Q: What does r2SCAN + one-dimensional multiphonon theory with HSE06 coupling give for an Au-on-Si substitution in zinc-blende SiGe (ordered compound, not a random alloy, M_tot(q = +1) = 2 μB, M_tot(q = 0) = 1 μB) (remark: the spin is unsure; a lower electronic state was found; such values missed their lab check badly, and real capture can be far faster)?
A: The σp (direct multiphonon, 300 K, q = 0) is 2.1e-14 cm².

Task: estimate the PBEsol on HSE06 geometries result for the Co–In complex (Co_i–In_Si) in silicon-I (charge 0, spin 1, about C3v symmetry, nucleus: Co with 9 Si at 2.46 to 2.80 Å and 1 In at 2.57 Å, part of the defect and with the most spin) (remark: transition-metal guests' couplings missed their lab check; the orbital term is left out, and may be large).
Answer: ⁵⁹Co isotropic hyperfine parameter a -95.4 MHz and b(⁵⁹Co) (defined by A∥ = a + 2b) 15.9 MHz